Simulation summary

When a tetragonal SnO(001)/tetragonal Cu2CdSnS4(001) stack is calculated with r²SCAN+rVV10 with HSE06 band edges, the hole barrier from SnO into Cu2CdSnS4 is 0.89 eV and the electron barrier from Cu2CdSnS4 into SnO is 0.06 eV.
When a rhombohedral Ba2PCl(10-14)/cubic InAs(110) stack is calculated with r²SCAN+rVV10 with HSE06 band edges, the hole barrier from Ba2PCl into InAs is -0.60 eV and the electron barrier from InAs into Ba2PCl is 0.92 eV.
We ran r²SCAN+rVV10 on F-43m ZnSe(110) on I-42d CuAlSe2(110) and found that its hole barrier from ZnSe into CuAlSe2 is -0.83 eV.
We ran r²SCAN+rVV10 with HSE06 band edges on an orthorhombic YF3(010)/orthorhombic perovskite BaPbO3(100) stack and found that its hole barrier from YF3 into BaPbO3 is -2.90 eV and its electron barrier from BaPbO3 into YF3 is 6.89 eV.